Computed values

Calculations on an M-phase (P21/c) HfO2 (-111) film with 6 layers of metal ions and vacuum on both sides (bare, doped with 2 Gd for Hf and 1 O vacancy per 44 Å² cell, dopants in the outermost cation layer) with r2SCAN+rVV10 (remark: this method missed its lab check) yield a segregation energy from the film's middle (negative if favorable) of -1.284 eV per Gd.
Calculations on an unsupported (100) nanosheet comprising 6 cationic layers of orthorhombic Pca21-Hf0.5Zr0.5O2 (polar axis c, Hf and Zr in alternate planes, 1×2 cell, bare, doped with 2 Gd for Hf and 1 O vacancy per 51 Å² cell, dopants in the second cation layer at the face with the lower vacuum level before doping) with LDA on r2SCAN+rVV10 geometries (remark: the same calculation in r2SCAN+rVV10 missed its lab check; the doped film is only metastable; the doped film is only metastable with the dopants in the middle) yield a segregation energy from the film's middle (negative if favorable) of -0.105 eV per Gd.
With one-shot HSE06 on r2SCAN+rVV10 orbitals and geometries, we obtain for an M-phase (P21/c) ZrO2 (-111) film with 6 layers of metal ions and vacuum on both sides (bare, doped with 2 Gd for Zr and 1 O vacancy per 44 Å² cell, dopants in the outermost cation layer) (remark: the same calculation in r2SCAN+rVV10 missed its lab check) a segregation energy from the film's middle (negative if favorable) of -1.045 eV per Gd.